Compound & Case & Method & Harmonic vibrational frequency (intensity-weighted average) [1/cm] \\
\hline
Cl-terminated Si(100)-(2×1) (one Cl per dimer atom) & band of the Si-Cl stretch of Cl bonded to Si (mixed with the motion of the slab's own bonds; the lower in wavenumber of 2 such; 7 modes per cell), 1.2 nm² supercell & DFT-PBEsol & 539 \\